Calculated properties

r2SCAN+rVV10 run on NaAuSe (P4/nmm) finished: frequency of the lowest Γ-point optical mode (negative values denote imaginary frequencies) = -89.23 cm⁻¹